DFT results

A surface Hf atom (bonded to 6 O, and to F of the adsorbate; 0.9 Å below the adsorbate-free surface's top heavy atom) beside intact adsorbed ClF3 on bare monoclinic HfO2(-111) (coverage 0.76 per nm²) was studied in PBEsol ΔSCF on r2SCAN+rVV10 geometries (remark: its lab check passed, but had no case like this; its calibration, in a metal, may not carry over; at best metastable, as a reacted form is lower; less sure for a transition metal in a compound), where its Hf 4f7/2 core ionization energy (relative to the vacuum level of the surface with no adsorbate, calibrated using one experimental peak) equals 21.20 eV.